First-principles data

Task: estimate the PBEsol result for magnesium cadmium zinc oxide (MgCd2Zn2O5) (R3m, no. 160).
Answer: bulk modulus K 118 GPa